DFT results

crystal & space group & case & method & result \\
\hline
rhombohedral ordered Ga0.2Al0.8As0.6Sb0.4 & R3m & - & DFT-PBE & elastic constant C13 28.53 GPa; elastic constant C33 118.0 GPa; elastic constant C44 30.51 GPa \\
tetragonal LiFeP & P4/nmm & Co on the Fe site (Co(Fe)), 1 in every 8 substituted & DFT (LDA) & DOS within ~0.4 eV of EF 0.459 states/eV per atom \\